formula & symmetry & system & functional & remark & result \\
\hline
Ti3Si5C8 & R3m & - & PET-MAD-S 1.6 (machine-learned potential) & doubtful: the cell is unstable against strain in DFT & Voigt–Reuss–Hill shear modulus 115.2 GPa; Young's modulus (Voigt–Reuss–Hill average) 287.1 GPa; elastic tensor component C$_{11}$ 390.4 GPa; elastic tensor component C$_{12}$ 99.57 GPa; elastic tensor component C$_{13}$ 72.96 GPa; elastic tensor component C$_{33}$ 425.1 GPa \\
Y4CNS2 & P-3m1 & neutral C vacancy, 32-atom cell, from the pure elements & DFT-r2SCAN & - & formation enthalpy 2.21 eV \\
Sc$_{4}$PtNi$_{2}$Au(11$\bar{2}$0) & R$\bar{3}$m, no. 166 & 11.4 Å thick film & r²SCAN+rVV10 & - & density of states within about 0.2 eV of the Fermi energy 0.686 states/eV per atom \\
AgCuZn$_{2}$(1 0 0) & I$\bar{4}$m2, no. 119 & 3.7 Å thick film & r²SCAN+SOC & doubtful & density of states within about 0.2 eV of the Fermi energy 0.437 states/eV per atom \\